Simulation summary

Q: What does LAK on r2SCAN geometries give for a Ga atom (bonded to 4 O; 3.96 Å from the defect) at an O vacancy (charge 0; the missing O was bonded to 3 Ga; nearest metals Ga at 1.4 Å, Ga at 1.6 Å, Ga at 2.0 Å, Ga at 2.8 Å and Zn at 3.1 Å) in amorphous Ga-Zn oxide (Ga:Zn = 5:1) (remark: such values missed their lab check; a learned potential made the glass)?
A: The ⁷¹Ga NMR quadrupolar coupling parameter C_Q is 17.4 MHz.

Q: What does r2SCAN give for a Ga atom (bonded to 4 O; 3.22 Å from the defect) at an O vacancy holding two H (charge 0; as two H on metals; the missing O was bonded to 1 In and 2 Ga; nearest metals Ga at 2.0 Å, In at 2.1 Å, Ga at 2.5 Å, In at 3.0 Å and Ga at 3.4 Å) in a-In–Ga–Zn–O with cation ratio In:Ga:Zn = 2:3:1 (remark: such values missed their lab check; a learned potential made the glass)?
A: The ⁷¹Ga NMR quadrupolar coupling parameter C_Q is -19.8 MHz and the asymmetry η_Q of the quadrupole coupling tensor is 0.62.

Task: estimate the LAK on r2SCAN geometries result for a Ga atom (bonded to 4 O; to 5 O without the defect; 2.30 Å from the defect) at an O vacancy (charge +2; the missing O was bonded to 1 In and 2 Ga; nearest metals In at 2.3 Å, Ga at 2.3 Å, Ga at 2.4 Å, In at 2.9 Å and In at 3.4 Å) in a-In–Ga–Zn–O with cation ratio In:Ga:Zn = 3:2:1 (remark: such values missed their lab check; a learned potential made the glass; includes a lasting rearrangement of the glass).
Answer: ⁷¹Ga NMR quadrupolar coupling parameter C_Q 29.6 MHz

Q: What does LAK on r2SCAN geometries give for a Ga atom (bonded to 4 O; 3.75 Å from the defect) at an O vacancy holding two H (charge +2; as one H on metal and a hydroxyl; the missing O was bonded to 1 In, 1 Ga and 1 Zn; nearest metals Ga at 2.0 Å, In at 2.2 Å, Zn at 2.2 Å, Ga at 3.2 Å and Ga at 3.8 Å) in a-In–Ga–Zn–O with cation ratio In:Ga:Zn = 1:4:1 (remark: such values missed their lab check; a learned potential made the glass)?
A: The ⁷¹Ga NMR quadrupolar coupling parameter C_Q is -11.6 MHz.